First-principles data

compound & symmetry & case & functional & remark & result \\
\hline
gallium nitride (GaN) & - & complex formed by a boron-for-gallium substitution and interstitial nitrogen, charge +3, Cs symmetry, local vibrational mode: the 9th highest of 13, mostly of atoms other than the defect's N and B, in a phonon gap & r2SCAN meta-GGA & - & fractional contribution to the mode kinetic energy from the greater contributor of 2 nitrogen atoms 1.32 Å from the defect's nitrogen 0.30; fractional contribution to the mode kinetic energy from the lesser contributor of 2 nitrogen atoms 1.32 Å from the defect's nitrogen 0.30; fraction of the mode's kinetic energy on one N atom 1.45 Å from the defect B atom 0.23; kinetic energy distribution (KED) fraction for the N atom in the defect 0.06 \\
elementary step (CH$_3$)$_3$CNH$_2$* → CH$_3$C(CH$_2$)(CH$_3$)NH$_2$* + H* on the Ir(111) surface precovered by 2.5 Me-amd nm⁻² & - & 1.61 nm² cell, Me-amd: N,N'-dimethylacetamidinate & RPBE//rev-vdW-DF2 & the reactant is unbound in this method, so this means little & energy barrier for the surface reaction from the adsorbed initial state 1.00 eV \\
bare Cu(111) & - & surface Cu atom (bonded to 9 Cu, and to N of the adsorbate; 0.3 Å above the adsorbate-free surface's top heavy atom; one of 2 alike) beside intact adsorbed Ti(NMe2)4, coverage 0.67 per nm² & r2SCAN ΔSCF on r2SCAN+rVV10 geometries & its lab check passed, but had no case like this & Cu 2p3/2 binding energy (referenced to the Fermi level, calibrated to one measured line) 932.59 eV; E$_B$(Cu 2p3/2) − E$_B$(substrate Cu 2p3/2) -0.22 eV; Cu 2p3/2 initial-state shift vs. the substrate line -0.13 eV; screening component of the substrate-referenced copper 2p3/2 binding-energy shift -0.09 eV \\
Ge(100)-(2×1), with one Br on each dimer atom & - & etch step (*Ge)2(*GeBr)GeBr + Cl(g) → (*Ge)2GeBrCl + *GeBr• (Cl• breaking the Ge-Ge dimer bond), 1.28 nm² cell & HSE06-D3(BJ)//r2SCAN+rVV10 & this method missed its lab check on barriers; a barrierless path may exist; semilocal DFT tends to lower or remove radicals' barriers & reverse reaction barrier 0.17 eV \\
W(110)/a-HfO$_2$/W(110) stack with 6.2 extra O atoms per nm² & - & O atom (bonded to 3 W at 2.06 to 2.35 Å and 1 Hf at 2.06 Å; 2.6 Å from the defect's centre; 1.4 Å outside the electrode's outer plane) at interstitial O (1.3 Å outside the electrode's outer plane) in a stack & PBEsol ΔSCF on r2SCAN geometries & atoms' shifts narrowly missed their lab check; one small model of the interface; the stack has a lower, rebuilt form; includes a wider rearrangement of the stack; the shift's zero is unsure by a few tenths of an eV & O 1s XPS peak shift toward higher binding energy relative to the mean line of defect-free a-HfO$_2$ at 3–5.5 Å from the metal 0.21 eV; initial-state O 1s binding-energy shift with respect to the mean peak position 3–5.5 Å from the metal in amorphous HfO$_2$ without the defect 0.85 eV; screening part of the O 1s XPS chemical shift, measured from the mean line position 3–5.5 Å away from the metal in amorphous HfO$_2$ with the defect absent -0.64 eV \\
the reaction HCOOH* → HCO* + OH* on Rh(111) precovered with 1.3 (Cp) per nm² & - & 1.57 nm² cell & optB88-vdW//rev-vdW-DF2 & the same calculation in rev-vdW-DF2 missed its lab check on clean surfaces' barriers; any barrier to entering the layer is left out & apparent activation barrier, referenced to the gas-phase reactant -0.47 eV \\
a-HfO$_2$/a-SiO$_2$ stack & - & O atom (bonded to 1 H at 0.97 Å and 3 Hf at 2.21 to 2.83 Å; bonded to the added H; 1.8 Å into the amorphous HfO2 from the interface) at an O vacancy with added H (charge +3; 0.9 Å into the amorphous HfO2 from the interface) in a stack & r2SCAN ΔSCF on HSE06 geometries & atoms' shifts narrowly missed their lab check; one small model of the interface; includes a wider rearrangement of the stack; atoms move off their sites; the passivant doesn't stay bonded at the defect & ΔE$_B$(O 1s) referenced to the average line position inside the a-HfO$_2$ layer without the defect 2.43 eV \\
BN & F-43m & Co on B's site, net spin 2 μB at charge 0 and 3 μB at charge -1 & r2SCAN + one-dimensional multiphonon theory with HSE06 coupling & from an extrapolated curve; other routes probably dominate; such values missed their lab check badly, and real capture can be far faster & direct non-radiative multiphonon capture cross-section for holes at 300 K, defect initially in charge state -1 8.7e-19 cm² \\
β-Si$_3$N$_4$(0001) (NH$_2$: 6.0 nm⁻², NH: 6.0 nm⁻²) & - & band of the Si-N stretch of NH2 bonded to Si (3 modes per cell) at the reacting site after the step N-H* + HfBr4 → N-HfBr3* + HBr, computational cell 1.5 nm² in area & DFT (PBEsol) & not checked against measurements; the product may have lower forms; less sure, as it couples to atoms that were held & infrared intensity per cell for polarization perpendicular to the surface 83 km/mol \\
aqueous cleavage of the Ge-Ge bond of GeH3-GeH3 (a cluster model of germanium) by F⁻ with NH4⁺ & - & reactants plus 3 explicit H2O, preformed etchant complex conc. 1 M, direct non-adduct route & ωB97M-V/SMD//B3LYP-D4 & this method missed its lab check & E$_{el}$(reactant complex) − E$_{el}$(separated reactants) -24.4 kJ/mol; electronic energy of the first intermediate relative to the separated reactants (with the bond broken and a new group on the center) 82.0 kJ/mol; electronic energy of the bond-cleaved second intermediate (new substituent at the center) measured from the reactants at infinite separation 82.8 kJ/mol; third-step (H transfer) transition-state electronic energy relative to the reactants at infinite separation 111.1 kJ/mol; ΔE$_{el}$(separated reactants → product complex) 11.5 kJ/mol \\
amorphous InGaZnO$_4$ network & - & reaction Zn-O + H2S → Zn-SH + H-O of one molecule with one Zn-O bond, reaction at the bond whose TS lies lowest of those examined & PBE0-D3(BJ) on r2SCAN+rVV10 geometries & barely checked against measurements; a learned potential made the glass; probably about 0.2 eV too low, to judge by coupled cluster on molecules; the search is unsure in glasses with a metal; the molecule may have easier ways to react; the attacked bond doesn't fully break; includes the molecule's move from another atom, where it may react more easily & E$_a$ (from the molecule's lowest state next to the bond) 0.19 eV \\
reaction MoH2(cyclo[CCHCHCHCH])(Cp)* → MoH2(Cp)* + cyclo[CCHCHCHCH]* on Mo/N-terminated β-Mo2N(001) & - & - & optB88-vdW//rev-vdW-DF2 & the same calculation in rev-vdW-DF2 missed its lab check; an adsorbate's ring lies on the surface, and has nearly left its metal & energy barrier for the surface reaction from the adsorbed initial state 0.16 eV \\
(0001)-oriented wurtzite Al$_{0.67}$Sc$_{0.33}$N between short-circuited titanium-terminated TiN(111) electrodes & - & 8 cation planes thick, ordered alloy with zigzag chains of the rarer cation, rock-salt TiN strained to fit the film, single domain, with Ga in place of all the outermost cations at its top interface, polarized away from the top interface & r2SCAN+rVV10 & not checked against measurements & average out-of-plane polar cation–anion displacement in the bulk 0.50 Å \\
corundum (alumina) & - & complex formed by a lanthanum-for-aluminum substitution and a lanthanum-for-aluminum substitution, ground-state structure at each charge state q & r2SCAN meta-GGA & not checked against measurements & transition level ε(0/−) measured from the VBM 7.15 eV; dε(0/-1)/dP, referenced to the VBM 21 meV/GPa; pressure derivative of the (0/-1) level depth below the conduction-band minimum 29 meV/GPa \\
non-crystalline In–Ga–Zn oxide with [In]:[Ga]:[Zn] = 2:1:3 & - & O atom (bonded to 1 In, 1 Ga and 1 Zn; 3.01 Å from the defect) at an O vacancy holding one H (charge +1; as H on metal; the missing O was bonded to 1 Ga and 2 Zn; nearest metals Ga at 1.8 Å, Zn at 1.9 Å, Zn at 2.1 Å, Zn at 2.9 Å and Ga at 3.3 Å) & r2SCAN meta-GGA & such values missed their lab check; a learned potential made the glass & C_Q(¹⁷O) 3.08 MHz; quadrupole asymmetry parameter η 0.61 \\
cluster of 4 Sn atoms on W(110) precovered with 0.5 ML of O at threefold sites in a (2×1) pattern & - & without surface reaction & r2SCAN+rVV10 & this method missed its lab check; a larger cell may hold a lower, longer shape; the flat form isn't level & ΔE(upright or heaped − flat-lying) 0.58 eV \\
low-cristobalite SiO$_2$(101) (single-silanol coverage: 4.9 nm⁻²) & - & band of the bend of CH bonded to two C and Hf (the 6th highest in wavenumber of 6 such; 6 modes per cell) at the reacting site after the step O-H* + HfCp2Cl2 → O-Hf(C5H5)2Cl* + HCl, computational cell 1.6 nm² in area & r2SCAN+rVV10 & not checked against measurements; the product may have lower forms & infrared intensity per cell for polarization perpendicular to the surface 33 km/mol \\
WF$_6$* on Si-terminated tetragonal WSi$_2$(112) with W* preadsorbed at 18.5 nm⁻² & - & slab area 1.24 × 10⁻¹⁴ cm² per cell & rev-vdW-DF2 & an adsorbed state may be short-lived; it may split as it lands; the layer is metastable & shortest W_ads–W_surf distance 2.77 Å; shortest F-W distance (adsorbate F, surface W) 2.04 Å; max. W-F bond length (adsorbate) 2.15 Å \\
(-111) surface of β-ZrF$_4$ & - & ligand transfer F* + SiCl2(CH3)2 → Cl* + SiFCl(CH3)2, which hands Cl to a top Zr atom (originally bonded to 6 F), periodic surface cell, 1.80 nm² in area & r2SCAN+rVV10 & - & q$_{TS}$(Zr) of the reacting atom (Bader) 2.85 e; q$_{TS}$(F) of the reacting atom (Bader) -0.83 e; q$_{TS}$(Si) of the reacting atom (Bader) 2.95 e; q$_{TS}$(Cl) of the reacting atom (Bader) -0.62 e \\
the product complex of the gas-phase silylation InF3 + Si2Cl6 → In(SiCl3)F2 + SiCl3F & - & singlet & r2SCAN-D4//ωB97X-D3(BJ) & not checked against measurements & ΔH(298 K) relative to separated reactants -180.3 kJ/mol \\
bixbyite In2O3 & Ia-3 & Mg on In's site next to Ti on In's site, charge +1, spin 1/2, on the In site with 6 O at a mean 2.18 Å and the In site with 6 O at a mean 2.19 Å, about C1 symmetry, nucleus: O with 1 Ti at 1.93 Å, 1 In at 2.36 Å and 1 Mg at 2.48 Å, with the most spin & DD-PBE0 on HSE06 geometries & a lower, rearranged state exists & ¹⁷O hyperfine coupling (A$_{xx}$ + A$_{yy}$ + A$_{zz}$)/3 -55.0 MHz; anisotropic part b of the ¹⁷O hyperfine interaction (A∥ = a$_{iso}$ + 2b) -99.6 MHz; e²qQ/h for ¹⁷O -10.2 MHz; local spin population from Voronoi analysis 0.648 electrons \\
As substituting for Si at the coincidence interface of B20 CoSi(001) with N-terminated TiN(111) & - & one solute atom per 1.15 nm², matched at 6:15 surface cells, rotated by 0°, TiN strained by 1.5% and -2.4% & r2SCAN meta-GGA & not checked against measurements; an idealized interface, with no sites tried inside the TiN; r2SCAN probably overstates its magnetism; may not be fully relaxed; the host has moments that may be an artifact; the interface was relaxed in a higher electronic state & energy change on moving the solute from a substitutional site in bulk CoSi to the most stable segregation site -0.68 eV \\
Ti$_2$CN & I4$_1$/amd, tetragonal & germanium diffusion by exchange with a vacancy, ordered compound, not a random alloy, X_Ti–V_Ti pair (X = migrating atom) & r2SCAN meta-GGA & not checked against measurements; activation energies built on it missed their lab check & activation energy for migration in three dimensions 3.93 eV; highest saddle-point energy for solute jumps, relative to the most stable solute–vacancy pair 1.74 eV \\
aqueous cleavage of the Si-Ge bond of Si(OH)2-Ge on an edge of a ten-atom cage cut from silicon and capped with H, as on a (100) face, with Si elsewhere (a cluster model of SiGe) by HF & - & 3 additional explicit water molecules, 1 M etchant, associative mechanism & LC-ωPBE-D3(BJ)/SMD//B3LYP-D4 & this method missed its lab check; the change with temperature is unreliable; ωB97M-V's barriers for Ge and SiGe are far above those from measured etch rates & log10(k$_{Eyring}$/s⁻¹) per bond at 80 °C with 1 mol/L etchant 2.5 \\